DFT results

a collision-limit estimate on CCSD(T)//PBE0-D3(BJ) predicts that the gas-phase reaction Si(GeH3)F3 → SiF3 + GeH3 (remark: not checked against measurements) has a log10 of an upper bound on the high-pressure rate constant in s⁻¹ at 200 °C of -18.5, a log10 of an upper bound on the high-pressure rate constant in s⁻¹ at 300 °C of -12.1 and a log10 of an upper bound on the high-pressure rate constant in s⁻¹ at 400 °C of -7.6.
r2SCAN on r2SCAN+rVV10 geometries gives a surface Si atom (bonded to 4 N; 3.2 Å below the surface's top heavy atom; one of 9 alike) of β-Si3N4(0001) with 6.0 Cl and 6.0 NH per nm² a net Bader charge of the silicon atom in the ground state of 3.10 e and a Bader charge on Si in the core-hole state, including the charge of the hole of 3.10 e.
GGA-PBEsol predicts that a single Ru adatom on monolayer MoS2 under 1.5% of biaxial tension (remark: the same calculation in r2SCAN+rVV10 missed its lab check on metal adatoms) has an E$_{b}$ of the adatom relative to the free atom (negative = bound) of -3.822 eV.
LC-ωPBE-D3(BJ)/SMD//B3LYP-D4 predicts that F⁻ attack on a Si(OH)F$_{2}$-OSi(OH)$_{3}$ cluster representing SiO$_{2}$ with Si–O bond rupture in aqueous medium (3 further explicit waters, etchant at 1 mol/L, associative path) (remark: this method missed its lab check) has a Gibbs energy of activation at 25 °C taken as the largest increase from the reactants or any preceding minimum of 66.6 kJ/mol and a log10 of the Eyring rate constant per bond (s⁻¹) at 25 °C and 1 M etchant of 1.1.
PBE0-D3(BJ) predicts that gaseous Zn(iPr)2 has a total dipole moment of 0.30 D, a HOMO energy level of -6.17 eV, a calculated E$_{gap}$ (HOMO-LUMO) of 5.81 eV, a ZPVE of 485.9 kJ/mol, a standard entropy S° at 298 K of 429 J/(mol K) and a strongest infrared absorption peak, harmonic wavenumber of 3002 cm^-1.
r2SCAN+rVV10 predicts that a free-standing (110) film of 12 cation layers cut from tetragonal (P42/nmc) HfO2 (indexed on a 3.6 × 3.6 × 5.2 Å cell, bare) (remark: not checked against measurements; it may have no barrier to the lower form; only metastable; the k-mesh can miss a band edge) has a VBM depth below the mean vacuum level of the two faces of 7.58 eV, an electron affinity averaged over both surfaces of 3.26 eV and a calculated band gap (counting any surface states) of 4.31 eV.
RPBE-D3//r2SCAN+rVV10 gives HF on hydroxyl-covered α-Al$_{2}$O$_{3}$ (0001) with μ1-OH and bridging OH densities of 5.1 and 5.1 nm⁻², respectively (coverage 0.73 per nm², reacted: split into F (on Al) and OH2 (with OH from the surface, unbound), 1 F-H bond opened) (remark: not checked against measurements; other products may be lower) a reactive adsorption energy relative to the gas-phase molecule (negative = exothermic) of -1.28 eV.
optB88-vdW//r2SCAN+rVV10 gives the reaction HfCp(NMe2)3 → C11H22HfN3* + H* (by C-H scission; HfCp(NMe2)3 = (cyclopentadienyl)tris(dimethylamido)hafnium) at a full inhibitor layer of benzaldehyde (bound by benzaldehyde → C7H5O* + ½ H2; 2.0 per nm²), less one molecule per cell, on bare W(110) (1.48 nm² cell) (remark: not checked against measurements) a reaction energy from the separated reactants to the adsorbed products of -2.43 eV.